Calculations on monoclinic Ag$_2$In$_2$Se$_3$S in Pm, No. 6 with MS0 yield a volume of 27.5 Å³ per atom. With r²SCAN+D3(BJ)-ATM, we obtain for cubic BeCd$_3$S$_4$ in P-43m, No. 215 (biaxially strained by +1% in the (001) plane) a volume of 22.0 Å³ per atom. Calculations on orthorhombic ScAgGa in Cmcm, No. 63 with DFT-PBEsol yield a volume of 17.9 Å³ per atom. Calculations on trigonal NaIrTe$_2$ in P-3m1, No. 164 with DFT-PBEsol yield a volume of 24.9 Å³ per atom.